Simulation summary

Sr2Ni6Sn (C2/m, monoclinic) / r²SCAN / mean Ni–neighbor distance (9 nearest neighbors): 2.691 Å
Ca3NiCu (P21/m) / r²SCAN / mean Ni–neighbor distance (9 nearest neighbors): 3.163 Å
Y4Co3NiSn2 (Cm, monoclinic) / r²SCAN / mean Ni–neighbor distance (9 nearest neighbors): 2.773 Å / mean Co–neighbor distance (9 nearest neighbors): 2.771 Å